{"compound": "TiPd3", "space_group": "Pmmn", "system": "+3% biaxial strain in the (001) plane", "method": "SOGGA", "remark": "doubtful: the average over energy may be far from the value at the Fermi level itself, and can even change the other way", "mean density of states in a window of roughly ±0.2 eV centred on E_F [states/eV per atom]": 0.531}
{"compound": "YCu4Ga", "space_group": "Cmmm", "method": "DFT (PBEsol)", "mean density of states in a window of roughly ±0.2 eV centred on E_F [states/eV per atom]": 0.474, "VRH shear modulus G [GPa]": 53.81, "Hill Young's modulus E_H [GPa]": 140.8, "Poisson's ratio (Hill)": 0.308, "isotropic aggregate V_P [km s⁻¹]": 5.007, "S-wave velocity of the polycrystalline material [km s⁻¹]": 2.635}